Simulation summary

Calculations on the (100) surface of SrYSe2F (space group P4/nmm) (4.1 Å film) with DFT-PBEsol yield a mean distance to the closest neighbouring atom of 2.531 Å, a distance between the top and bottom atomic planes of the slab of 3.069 Å and a closest atom–atom distance of 2.377 Å.
Calculations on the MgSc2B6 (10-10) surface (space group P6/mmm, #191) (film thickness 14.0 Å) with vdW-DF-cx (remark: doubtful: it includes the strain energy of another functional's geometry) yield a surface energy σ of 3.20 J/m².